Simulation summary

Q: What does r²SCAN give for an O atom (bonded to 2 In, 1 Ga and 1 Zn at 1.85 to 2.17 Å) in amorphous phase of In-Ga-Zn-O with 2:2:1 cation stoichiometry (undefected host, quenched structure no. 4) (remark: such values missed their lab check; a learned potential made the glass)?
A: The ¹⁷O C_Q is 1.94 MHz and the electric field gradient asymmetry parameter is 0.20.

Q: What does r2SCAN+rVV10 with HSE06 band edges give for interstitial Ti in zinc-blende InSb [F-43m] (remark: a lower state may be missing; a further charge may be stable; this method missed its lab check)?
A: The lowest stable net charge is 0.00 e.

Q: What does CCSD(T)//PBE0-D3(BJ) give for the gas-phase reaction Ir(hfac)(CO)2 → Ir(hfac)(CO) + CO (hfac: hexafluoroacetylacetonato) (remark: not checked against measurements)?
A: The ΔH_diss(298 K) of the bond is 285.9 kJ/mol.

Task: estimate the r²SCAN result for substitutional Ag (AgSi) in diamond cubic silicon (in the q = +1 charge state) (remark: rough, as its electronic state depends on the k-points; sensitive to a small gap between the defect's levels).
Answer: Ag–Si stretching force constant for the nearest Si atom 6.0 eV/Å², radial force constant k_r between Ag and each of the 2nd to 3rd closest neighbouring Si atoms 4.3 eV/Å² and Ag–Si stretching force constant for the 4th nearest Si atom 3.6 eV/Å²

Q: What does ωB97M-V//ωB97X-D3(BJ) give for the breakup of the free negative ion ReO3Cl⁻ into ReO3 and Cl⁻ fragments (remark: not checked against measurements)?
A: The dissociation energy D_0 is 2.58 eV.

Q: What does scalar-relativistic ωB97M-V give for an isolated neutral Zn–Br atom pair (lowest-energy electronic solution found, head-on encounter, energy as E_CM) (remark: not checked against measurements)?
A: The minimum internuclear distance at a collision energy of 1 eV is 1.790 Å, the minimum internuclear distance at a collision energy of 3 eV is 1.690 Å, the minimum internuclear distance at a collision energy of 10 eV is 1.508 Å, the minimum internuclear distance at a collision energy of 30 eV is 1.285 Å, the minimum internuclear distance at a collision energy of 100 eV is 1.020 Å and the minimum internuclear distance at a collision energy of 300 eV is 0.804 Å.

Task: estimate the HSE06//r2SCAN+rVV10 result for the removal of one surface atom as ZnF2(g) on fluorine-modified amorphous InGaZnO4 (bare starting surface, 3.4 substitutions/nm², each replacing one O with 2 F) (surface unit cell of 1.16 nm²) (remark: not checked against measurements; a rebuilt layer, which a real surface needn't reach; an upper bound; one patch of a glass that a learned potential made).
Answer: E_removal (easiest site found, any ligands from the surface) 3.29 eV

Q: What does transition-state theory on r2SCAN+rVV10 give for the reaction [C5H4N]* + Hf(NMe2)4 → NMe2* + [C5H4N]Hf(NMe2)3* (Hf(NMe2)4 = tetrakis(dimethylamido)hafnium) at a full inhibitor layer of pyridine (bound by pyridine → C5H4N* + ½ H2; 4.6 per nm²) on bare molybdenum(110) (1.54 nm² surface unit cell, gas-phase pressure of 10 Pa) (remark: not checked against measurements; a structure isn't fully relaxed; from a constrained structure, not a true saddle; the final products' energy is unknown; with estimated vibrations)?
A: The log10 of the net rate per site in s⁻¹ at 150 °C, ignoring competing reactions is -39.0, the log10 of the net rate per site in s⁻¹ at 250 °C, ignoring competing reactions is -32.8 and the log10 of the net rate per site in s⁻¹ at 350 °C, ignoring competing reactions is -28.5.

Q: What does r2SCAN+rVV10//rev-vdW-DF2 give for the Rh(CH2CHCH2)2 + O → Rh(CH2CHCH2)(CH2CHCH) + OH reaction with all species adsorbed on Rh(111) (remark: the same calculation in rev-vdW-DF2 missed its lab check; the slab's lower magnetic state isn't used)?
A: The E_a relative to separately adsorbed reactants is 1.58 eV.

Task: estimate the PBEsol result for the aluminum vacancy on the aluminum-terminated (100) face of RuAl in the CsCl structure (non-reconstructed surface, lowest-γ termination) (remark: not checked against measurements; uses lower magnetic states in which it wasn't relaxed).
Answer: effective formation energy, measured from the perfectly stoichiometric bulk crystal at 300 °C 1.33 eV

Task: estimate the r2SCAN ΔSCF on r2SCAN+rVV10 geometries result for a Cl atom (bonded to Si; one of 5 alike) of intact adsorbed Si2Cl6 on (111) surface of iridium with 25% of its fcc hollows occupied by oxygen in a 2×2 superstructure (adsorption density 0.98 nm⁻²) (remark: not checked against measurements; at best metastable, as a reacted form is lower; a charge-transfer final state, so the main line may lie higher).
Answer: Cl 2p3/2 BE shift (after adding the work function of the surface without adsorbates, reference: Cl attached to Si in Si2Cl6 vapor) -0.88 eV and Cl 2p3/2 BE shift due to final-state effects, referenced to Cl bound to Si in Si2Cl6 vapor (WF of the adsorbate-free surface added to the BE) -1.36 eV

Q: What does transition-state theory on optB88-vdW//r2SCAN+rVV10 give for the reaction N-H* + MoF6 → N-MoF5* + HF at a full inhibitor layer of acetic acid (bound by AcOH + NH2* → C2H3O2* + NH3; 4.3 per nm²) on a-Si3N4 slab terminated by NH2 (4.3 nm⁻²) and NH (4.3 nm⁻²) (1.16 nm² surface unit cell, gas-phase pressure of 10 Pa) (remark: not checked against measurements; its edge-sharing tetrahedra may be unusually reactive; one patch of a glass that a learned potential made; the slab has a lower form; with estimated vibrations)?
A: The Arrhenius activation energy for reaction from the adsorbed state (400 °C) is 1.14 eV, the log10 k_fwd (k_fwd in s⁻¹, adsorbed reactant) at 400 °C is 2.7, the log10(k_rev/s⁻¹) at 400 °C is 2.5, the Arrhenius desorption energy E_des of the gaseous product, T = 400 °C is 0.39 eV, the base-10 logarithm of the product desorption rate constant in s⁻¹ at 400 °C is 12.6 and the log10 of the reactive uptake coefficient at 400 °C is -8.5.

Task: estimate the ωB97X-D3(BJ) result for the reactant complex of the gas-phase reaction Hf(CH3)2Cp2 + Si(OH)(CH3)(OSiH3)2 → Hf(OSi(CH3)(OSiH3)2)(CH3)2Cp + CpH (singlet; second reactant: a molecular model of a silanol beside a methyl; surface modeled: a low-k organosilicate).
Answer: ΔS(298 K, 1 bar) relative to separated reactants -195.7 J/(mol K) and Hirshfeld fragment charge (first reactant) 0.04 e

Q: What does HSE06-D3(BJ)//r2SCAN+rVV10 give for the reaction O-H* + MoO2Cl2 → O-MoO2Cl* + HCl at a full inhibitor layer of aniline (bound by aniline + OH* → C6H6N* + H2O; 3.4 per nm²) on OH-terminated amorphous SiO2 (4.1 OH nm⁻²) (1.45 nm² surface unit cell) (remark: not checked against measurements; one patch of a glass that a learned potential made; the slab has a lower form)?
A: The transition-state energy referenced to the reactants at infinite separation is 1.12 eV, the activation energy from the adsorbed state is 1.82 eV, the ΔE_rxn (separated reactants → adsorbed products) is -0.20 eV and the reaction energy between isolated reactants and isolated products is 0.17 eV.

Task: estimate the r²SCAN result for an O atom (bonded to 3 Ga and 1 Zn at 1.88 to 2.16 Å) in amorphous gallium-zinc oxide (5:1 Ga:Zn) (undefected host, quenched structure no. 1) (remark: such values missed their lab check; a learned potential made the glass).
Answer: ¹⁷O C_Q 2.80 MHz and electric field gradient asymmetry parameter 0.55

Task: estimate the harmonic transition-state theory on rev-vdW-DF2 result for the surface reaction AlCl2(ads) + CuCl(ads) → AlCl3(ads) + Cu(ads) on Al-terminated θ-CuAl2(001) (remark: this method missed its lab check on barriers).
Answer: log10 of the forward rate coefficient in s⁻¹ per surface site at 200 °C, for unit coverages of the reactants 8.8, log10 of the forward rate coefficient in s⁻¹ per surface site at 300 °C, for unit coverages of the reactants 9.5 and log10 of the forward rate coefficient in s⁻¹ per surface site at 400 °C, for unit coverages of the reactants 10.0

Task: estimate the r²SCAN result for the Sc-H pair (Sc_Hf–H_i) in baddeleyite-type hafnium oxide (charge 0, C1 symmetry, local vibrational mode: the 2nd highest of 3, a bend or wag of H across its bond to O).
Answer: mode kinetic energy fraction on the defect H 0.89 and fraction of the mode's kinetic energy on one O atom 0.98 Å from the defect H atom 0.05

Task: estimate the CCSD(T)//ωB97X-D3(BJ) result for gaseous SiCl (name: chlorosilylidyne radical).
Answer: adiabatic ionization energy (AIE) 7.30 eV and EA_ad 1.22 eV

Task: estimate the r2SCAN on r2SCAN+rVV10 geometries result for reacted Si2Cl6 (split into Cl5Si2 (on Al and O) and Cl (on Al)) on clean (0001) face of Al2O3 in the alpha phase (adsorption density 0.73 nm⁻²) (remark: other products may be lower).
Answer: adsorbate-induced VL shift vs. the surface before adsorption 0.81 eV

Q: What does r2SCAN on r2SCAN+rVV10 geometries give for a surface W atom (bonded to 10 W, and to O and N of the adsorbate; 0.1 Å above the adsorbate-free surface's top heavy atom) beside intact adsorbed NO on clean (110) surface of tungsten (adsorption density 0.88 nm⁻²) (remark: at best metastable, as a reacted form is lower)?
A: The Q_Bader of W (ground state) is 0.54 e and the Bader charge on core-ionised W, counting the hole's positive charge is -0.01 e.

Task: estimate the transition-state theory on ωB97M-V//PBE0-D3(BJ) with Lindemann falloff result for the gas-phase reaction cyclo[C(CH2CH3)(SiH3)CHCHCHCH] → cyclo[C(CHCH3)CHCHCHCH] + SiH4 (remark: this method missed its lab check on main-group rates).
Answer: log10 of the pressure-dependent rate constant in s⁻¹ at 300 °C and 100 Pa of N2 -12.7

Q: What does ωB97M-V//ωB97X-D3(BJ) give for gaseous MoCpH(CO)2⁺ (cation of: dicarbonyl(cyclopentadienyl)hydridomolybdenum)?
A: The ground-state multiplicity is 2.

Q: What does PBEsol on rescaled r2SCAN geometries give for a free-standing 0.8 nm thick (0001) film of MoP [P-6m2] (5 atomic layers, both faces Mo-terminated, with 5.5 F atoms/nm² adsorbed in an ordered layer on the top face, 300 K, current along [11-20]) (remark: not checked against measurements; for the clean film: functionals differ widely on its moments)?
A: The G_bal/G_bal,clean along the same crystal direction is 0.660.

Q: What does PBEsol give for V3Si (amorphous) (melt-quench model) (remark: a learned potential made the glass)?
A: The density of states at the Fermi level is 0.89 states/(eV atom) and the energy above the Pm-3n crystal is 0.257 eV/atom.

Task: estimate the PBEsol ΔSCF on r2SCAN+rVV10 geometries result for a surface Al atom (bonded to 6 Ni and 2 Al, and to F of the adsorbate; 0.1 Å above the adsorbate-free surface's top heavy atom) beside reacted CF2 (split into CF (on Al and Ni) and F (on Al)) on pristine NiAl(110) (adsorption density 1.08 nm⁻²) (remark: its lab check passed, but had no case like this; other products may be lower).
Answer: ΔE_B(Al 2p3/2) relative to the substrate line 0.47 eV

Q: What does r²SCAN give for 3C-SiC (F-43m) with P on 1.56% of the C sites (7.6×10²⁰ cm⁻³) (periodic array of neutral dopants, at the undoped r2SCAN lattice, no spin-orbit coupling) (remark: not checked against measurements)?
A: The Fermi level relative to the conduction band minimum is 0.404 eV.

Q: What does RPBE give for the D513 Ni2Al3(11-20) / 7.4 Cl atoms per nm² / D513 Ni2Al3(11-20) junction (layers listed bottom to top, close-packed directions aligned) (remark: the same calculation in r2SCAN missed its lab check; an idealized interface; a lower structure may exist)?
A: The W_sep at the weakest cut is 0.46 J/m2.

Q: What does r2SCAN on HSE06 geometries give for Ca on In's site in bixbyite In2O3 [Ia-3] (charge 0, spin 1/2, on the In site with 6 O at a mean 2.18 Å, about C1 symmetry, nucleus: In with 6 O at 2.13 to 2.20 Å, 2.16 Å from the atom with the most spin) (remark: a lower, rearranged state exists)?
A: The ¹¹⁵In nuclear quadrupole coupling constant is -78.3 MHz and the N↑ − N↓ in the atom's Voronoi cell is -0.008 electrons.

Task: estimate the rev-vdW-DF2 result for CH3 on Ni-terminated δ-Ni2Si(100), axes b < a < c.
Answer: ΔZPE of adsorption 0.15 eV, net adsorbate charge (Bader partitioning of the electron density) -0.57 e, ΔΦ upon adsorption (1 adsorbate per 1.05 nm²) -0.28 eV and upper end of the adsorbate's harmonic vibrational spectrum 3043 cm-1

Q: What does r²SCAN give for wurtzite ZnO with Be on 25% of the cation sites ((0001) film at +1% biaxial strain, one quasi-random Zn36Be12O48 cell, single domain) (remark: not checked against measurements)?
A: The stiffness coefficient C11 is 235 GPa, the stiffness coefficient C12 is 121 GPa, the stiffness coefficient C13 is 109 GPa, the stiffness coefficient C33 is 234 GPa and the stiffness coefficient C44 is 54 GPa.

Task: estimate the ωB97M-V//ωB97X-D3(BJ) result for gaseous Si(OtBu)2 (name: bis(tert-butoxo)silicon).
Answer: Si 3s character of the vertically ionized orbital 36 %, Si 3p character of the vertically ionized orbital 25 %, O 2p character of the vertically ionized orbital 24 %, C 2p character of the vertically ionized orbital 8 % and rms radius of the orbital vacated by ionization without geometry relaxation 1.8 Å

Task: estimate the rev-vdW-DF2//r2SCAN+rVV10 result for the reaction MoCl5 → MoCl4* + Cl* at a full inhibitor layer of bis(dimethylamino)dimethylsilane (bound by SiMe2(NMe2)2 → SiC6H17N2* + ½ H2; 1.9 per nm²) on bare ruthenium(0001) (1.57 nm² surface unit cell) (remark: not checked against measurements; an unconfirmed saddle; the inhibitors move aside, over an unknown barrier).
Answer: transition-state energy referenced to the reactants at infinite separation -3.91 eV and TS energy on the inhibited surface relative to that on the uninhibited surface, each at its best site 1.17 eV